compound; case; method; remark; transition level above valence band of Si (+1/0) [eV]
Si(110)/SiO2 interface, model 2; Si dangling bond (backed by three Si, a centre of the Pb family) near the interface, located in Si, interface 1 at a distance of 1.2 Å; TASK; "one site in one model; one charge is only metastable; the same calculation in HSE06 failed its lab check"; -0.16